DFT results

hafnon (HfO4Si), silicon-yttrium pair (SiHf–YHf), charge -2, spin 1/2, about C1 symmetry, nucleus: O with 2 Si at 1.65 to 1.75 Å and 1 Hf at 2.31 Å, 1.75 Å from the atom with the most spin / DD-PBE0 on HSE06 geometries / ¹⁷O hyperfine coupling (Axx + Ayy + Azz)/3: -73.8 MHz / anisotropic ¹⁷O hyperfine coupling constant b (A∥ = a + 2b): -7.38 MHz / CQ(¹⁷O): -4.89 MHz / Voronoi atomic spin population ρ: 0.047 electrons
Co [Fm-3m, no. 225], atomic nitrogen adsorbed on the (111) surface, unreconstructed, with the B step (close-packed, with a triangular microfacet), on the vicinal (332) surface with terraces 11.3 Å wide, one N per 7.3 Å of step, with N in the terrace's middle, in an hcp hollow, bonded to 3 Co of the terrace / GGA-PBEsol / μ(N): 0.1 μ_B
baddeleyite-type HfO2, magnesium-niobium pair (MgHf–NbHf), charge -2, spin 1/2, about C1 symmetry, nucleus: Hf with 7 O at 1.99 to 2.28 Å, 3.38 Å from the atom with the most spin / PBEsol on HSE06 geometries / Voronoi atomic spin population ρ: 0.015 electrons
3C-CSi, sodium-for-silicon substitution (NaSi) / HSE / (+1/0) CTL above the VBM: 0.45 eV / (+1/0) CTL below the CBM: 1.78 eV
reactant complex of the gas-phase abstraction Rh(acac)3 + CH3 → Rh(CH3C(O)CHC(CH2)O)(acac)2 + CH4, doublet; acac: acetylacetonate / PBE0-D3(BJ)//ωB97X-D3(BJ) (remark: not checked against measurements) / 298 K enthalpy referenced to the isolated reactants: -9.0 kJ/mol
zinc-blende GaP [F-43m], interstitial Ca, in the lowest form on its migration path / GGA-PBEsol (remark: not checked against measurements) / triply degenerate eigenvalue of the elastic dipole tensor (q = +2, EF = Ev, > 0 for dilatation of the crystal): 14.0 eV
Y/Nb co-substituted Pca2₁ HfO2 (Y on 6.25% of cation sites, Nb on 6.25% of cation sites), (001) film at 0% biaxial strain, one quasi-random Hf28Y2Nb2O64 cell, uniform polarization reversal with the polar and spacer layers swapping roles / GGA-PBEsol (remark: not checked against measurements) / energy of the polarization-reversed state with respect to the starting state, for a fixed dopant arrangement: -1.4 meV per formula unit / ½ΔP on switching, c-axis component: 54.0 μC cm⁻²
near-interface O dangling bond (one Ge back-bond) in the GeO2/Ge(110) system, 1.6 Å into the amorphous GeO2 from interface 1 / r²SCAN (remark: one site in one model; one charge is only metastable; the defect moves or rebonds away from this site; a nearby site is lower; a lower state of another sort isn't counted; its rebonding leaves an atom further out short of a bond; the same calculation in HSE06 missed its lab check) / defect level (+1/0) above EV of germanium: -0.96 eV / defect level (0/-1) above EV of germanium: 0.29 eV
zinc-blende AlAs [F-43m, no. 216], chromium-for-aluminum substitution (CrAl), charge -1, 4 unpaired electrons, no free-carrier scattering, 1e20 defects/cm³ / r2SCAN + T-matrix and Boltzmann transport (remark: this method missed its lab check on dopants that give free carriers; the defect's scattering is probably a little low; leaves out scattering by the defect's spin or reorientation) / lattice thermal conductivity (T = 300 K, boundary mean free path Λb = 20 nm): 6.31 W/(m·K) / lattice thermal conductivity (T = 300 K, boundary mean free path Λb = 100 nm): 11.5 W/(m·K) / lattice thermal conductivity (T = 300 K, boundary mean free path Λb = 1000 nm): 16.3 W/(m·K)
reaction Si3H8* → SiH3SiH2SiH2* + H* on Si-terminated MnP-type RhSi(011) (axes b < a < c) precovered with 4.4 PF3 per nm², 1.58 nm² cell / harmonic transition-state theory on r2SCAN+rVV10//rev-vdW-DF2 (remark: the same calculation in rev-vdW-DF2 missed its lab check on clean surfaces' barriers; the saddle has no imaginary mode on a rigid slab) / log10 of the reverse rate constant in s⁻¹ at 300 °C, per site at unit coverages: 7.1
low-density non-crystalline InGaZnO4 (mass density 5.24 g/cm³), O atom (bonded to 1 Ga and 3 Zn; 3.05 Å from the defect) at an O vacancy holding one H (charge -1; as H on metal; the missing O was bonded to 1 In, 1 Ga and 1 Zn; nearest metals Ga at 1.5 Å, Zn at 1.7 Å, In at 2.3 Å, Zn at 3.0 Å and Zn at 3.3 Å) / r²SCAN (remark: not checked against measurements; a learned potential made the glass; it may ionize in a larger cell; metals trap two of the electrons, and in HSE06 such forms are almost never as stable as charge +1; without the cell's charged background, about 0.2 eV higher per unit of positive charge; with the core hole its sign may differ) / initial-state O 1s core-level binding energy shift relative to the O average in the defect-free film: 0.15 eV / initial-state O 1s core-level shift (CLS) from the same atom's binding energy in the pristine structure: -0.25 eV
CuAu-type As2GaIn, silicon-vacancy pair (SiIn–VIn), In and Ga in alternate (001) planes (the real alloy is mostly random), charge -1, Cs symmetry, local vibrational mode: the 3rd highest of 3 / HSE06 at r2SCAN's lattice / ω_harm (64-site cell, 1 k-point): 351 1/cm
Si2V [P6222, no. 180], interstitial nitrogen (N(i)) diffusion, in the fastest direction, within the (001) plane / PBEsol + harmonic transition-state theory on rescaled r2SCAN geometries and vibrations (remark: not checked against measurements) / log10 of the diffusion coefficient in m²/s at 100 °C: -13.9 / log10 of the diffusion coefficient in m²/s at 400 °C: -10.7 / log10 of the diffusion coefficient in m²/s at 800 °C: -9.2 / apparent activation energy of the diffusion coefficient at 400 °C: 0.54 eV / log10 of the diffusion pre-exponential factor D0 (m²/s) at 400 °C: -6.7
aqueous conversion of [Sr(H3SiO4)(OH)(H2O)6] (distorted dodecahedral, singlet, ligand bound by 1 OH, protonated at O ×2 and coordinated O) to [Sr(H2SiO4)(H2O)6] (dodecahedral, singlet, ligand bound by 2 O, protonated at O ×2), balanced by liquid water; ligand, in any protonation state: silicate / PBE0-D3(BJ)/SMD//B3LYP-D4 with no outer waters (remark: not checked against measurements) / standard Gibbs energy change (ΔG°, 25 °C): 6.2 kJ/mol
a-GaZnO (Ga:Zn = 1:5), O atom (bonded to 1 Ga and 3 Zn at 1.85 to 2.09 Å), defect-free, quenched sample 5 / LAK on r2SCAN geometries (remark: such values missed their lab check; a learned potential made the glass; the sign means little, as η is near 1) / ¹⁷O C_Q: 2.66 MHz
Hf0.5Zr0.5O2 in the antipolar orthorhombic phase, space group Pbca (No. 61), clamped to the polar phase's (011) plane at +3% biaxial strain, in its own lowest orientation, one quasi-random Hf16Zr16O64 cell / DFT-LDA (remark: not checked against measurements) / relative energy with respect to the ferroelectric Pca2_1 film: -1.4 meV per formula unit
a-Ga2O3, O atom (bonded to 3 Ga; 2.86 Å from the defect) at an O vacancy (charge 0; the missing O was bonded to 3 Ga; nearest metals Ga at 1.7 Å, Ga at 1.7 Å, Ga at 2.1 Å, Ga at 3.1 Å and Ga at 3.2 Å) / HSE06 on r2SCAN geometries (remark: such values missed their lab check; a learned potential made the glass) / ¹⁷O C_Q: 5.84 MHz
amorphous In2O3, O atom (bonded to 4 In; 2.62 Å from the defect) at an O vacancy holding one H (charge +1; as H on metal; the missing O was bonded to 4 In; nearest metals In at 2.2 Å, In at 2.3 Å, In at 2.3 Å, In at 2.6 Å and In at 3.9 Å) / LAK on r2SCAN geometries (remark: such values missed their lab check; a learned potential made the glass) / ¹⁷O C_Q: -2.35 MHz
CHf [Fm-3m, no. 225], Os dissolved, rich limits set by the pure elements or spontaneous vacancies, ignoring other compounds / PBEsol on r2SCAN geometries (remark: not checked against measurements) / Hf-rich equilibrium activation enthalpy of interstitial diffusion, with its most stable site as the zero of energy: 7.08 eV / C-rich equilibrium activation enthalpy of interstitial diffusion, with its most stable site as the zero of energy: 8.30 eV
AlN(10-10), with one OH on each top Al and one H on each top N, etch step *Al + *NH2 + HBr(g) → *Al-Br + NH3(g) (HBr turning NH2 into NH3; once the site has reacted with 1 HBr), 0.93 nm² cell / r2SCAN+rVV10 (remark: the surface is metastable, as it has a lower form) / post-reaction outward dipole of the simulation cell minus that of the pre-reaction surface (any gas-phase product excluded): 0.03 e Å
cubic Sc2O3 [Ia-3], Mg on Sc's site next to Mg on Sc's site, charge 0, on the Sc site with 6 O at 2.08 to 2.16 Å and the Sc site with 6 O at 2.12 Å, atom: O with 1 O at 1.53 Å, 2 Mg at 2.04 to 2.34 Å and 1 Sc at 2.29 Å, 2.0 Å from the defect / r²SCAN / ground-state partial charge on oxygen from Bader analysis: -0.82 e / change in O Bader charge relative to the perfect crystal: 0.56 e
Se-doped 4H-SiC (P6₃mc, 3.0×10²¹ cm⁻³, 6.25% of Si sites substituted), periodic array of neutral dopants, site beside 4 C (quasi-cubic), at the undoped r2SCAN lattice, site symmetry m, no spin-orbit coupling / LAK on r2SCAN geometries (remark: not checked against measurements; another form is close in energy, and other methods may prefer it) / computed in-gap impurity band centroid above the valence band edge: 1.78 eV / computed lower edge of the in-gap impurity band relative to the VBM: 0.63 eV / computed highest energy of the in-gap dopant band relative to the VB edge: 2.38 eV / proportion of in-gap impurity band states occupied by electrons: 100 % / Se contribution to the impurity band in the band gap: 29 % / contribution from the neighbours of Se to the impurity band in the band gap: 44 %
pristine aluminum (111) substrate, F atom (in F3S, which has no bond to the surface; bonded to S; F-S 1.68 Å) of reacted SF6 (split into F3S (with no bond to the surface) and 3 × F (on Al)), coverage 0.91 per nm² / PBEsol ΔSCF on r2SCAN+rVV10 geometries (remark: not checked against measurements; other products may be lower; a charge-transfer final state, so the main line may lie higher) / F 1s BE shift (after adding the work function of the surface without adsorbates, reference: F attached to S in SF6 vapor): -6.48 eV
HfSi(210) surface reaction SiClF* → SiF* + Cl* (Si-terminated slab, cell edges b < c < a) / rev-vdW-DF2 (remark: not checked against measurements) / ΔE_rxn (species adsorbed separately): -0.07 eV